{"compound": "CoFe", "space_group": "Cmmm", "method": "r2SCAN", "remark": "doubtful: it includes the strain energy of another functional's geometry", "energy of formation [eV/atom]": -0.12}